DFT results

LAK gives In6AlGaAs4Sb4 in Pm, no. 6 (remark: doubtful: it includes the strain energy of another functional's geometry) an energy relative to the composition-weighted average of In3GaAs2Sb2 and In3AlAs2Sb2 in their R3m forms of 0.312 meV atom⁻¹.